DFT results

When a (110) film of MgScGa (about 9 Å thick) is calculated with HSE06 hybrid DFT, the calculated bandgap is 0.41 eV.
When orthorhombic AlGaK$_4$Li$_2$P$_4$ [I222, no. 23] is calculated with DFT (PBEsol), the crystallographic density D$_x$ is 2.393 g cm⁻³, the mean distance to the closest neighbouring atom is 2.728 Å, the unit cell dimension a is 6.080 Å, the unit cell dimension b is 6.083 Å, the cell length c is 14.66 Å and the mean interatomic distance between aluminum and its 4 nearest neighbouring atoms is 2.423 Å.
When a thin (001)-oriented layer of Al$_{12}$Cr (about 8 Å thick, with Zn for the outermost Al) is calculated with HSEsol (remark: doubtful), the work function Φ is 4.18 eV.
When tetragonal P$_2$Ru$_2$Yb [I4/mmm, no. 139] is calculated with r2SCAN meta-GGA, the unit cell dimension a is 4.031 Å and the cell length c is 9.583 Å.
When a Cd-on-Ag substitution (Cd$_{\mathrm{Ag}}$) in CuAl2-type AgIn$_2$ (1 in 8) is calculated with HSEsol, the density of electronic states g(E) within roughly 0.4 eV on either side of the Fermi level is 0.327 states/eV per atom.
When MnAu2Ag6 [P-1] is calculated with HISS, the net magnetization is 0.52 Bohr magnetons per atom.
We ran r2SCAN meta-GGA on the (100) surface of Al3B2As5 [Imm2] (3.7 Å film) and found that its VBM depth below vacuum is 5.69 eV.
We ran r2SCAN meta-GGA on tetragonal N$_5$Sc$_4$Y(100) surface [I4/m, no. 87] (7.2 Å film) and found that its CBM depth below vacuum is 2.56 eV.
We ran DFT-LDA on trigonal AgInNi$_2$(10$\bar{1}$0) surface [P$\bar{3}$m1, no. 164] (5.8 Å film) and found that its density of electronic states g(E) within roughly 0.2 eV on either side of the Fermi level is 1.039 states/eV per atom.
When tetragonal CaS$_2$Y [P4/mmm, no. 123] is calculated with HSE06 hybrid DFT, the density of electronic states g(E) within roughly 0.2 eV on either side of the Fermi level is 0.221 states/eV per atom and the ⟨v$_F$⟩ is 10.29 10⁵ m/s.
We ran HSE06@PBE on triclinic LiC$_2$HO$_2$(010) surface [P$\bar{1}$, no. 2] (14.1 Å film) and found that its calculated bandgap is 4.50 eV.
When an Ag-on-Ru substitution (Ag$_{\mathrm{Ru}}$) in B20 GeRu (1 in 16) is calculated with r2SCAN meta-GGA, the unit cell dimension a is 4.871 Å, the ⟨d$_{NN}$⟩ (dopant site, 13-fold coordination) is 2.822 Å and the change in average atomic volume is 1.056 %.
When CsTaSBr4 [C2] is calculated with PET-MAD-S 1.6 (machine-learned potential), the Voigt–Reuss–Hill shear modulus is 8.10 GPa, the E$_{VRH}$ is 19.42 GPa, the VRH Poisson's ratio is 0.199, the polycrystalline longitudinal sound velocity is 2.121 km/s, the transverse sound velocity v$_t$ of the polycrystalline aggregate is 1.300 km/s and the Debye temperature from elastic constants is 133.2 K.
We ran HSE06 hybrid DFT on tetragonal AlNb$_2$Ta(110) surface [P4/mmm, no. 123] (4.8 Å film) and found that its calculated bandgap is 0.00 eV.
When a thin (001)-oriented layer of AuFe$_2$Pd$_8$ (about 12 Å thick (on the ordered crystal's own axes), with Ni for the outermost Pd) is calculated with DFT (PBEsol), the density of electronic states g(E) within roughly 0.2 eV on either side of the Fermi level is 0.892 states/eV per atom, the spin polarization ratio near the Fermi energy is -58.89 % and the maximum spin magnetic moment on a single atom is 3.325 Bohr magnetons.
When monoclinic Cd$_2$Mg$_2$S$_3$Se(010) surface [Cm, no. 8] (10.3 Å film) is calculated with PBEsol+D3(BJ), the CBM depth below vacuum is 3.88 eV.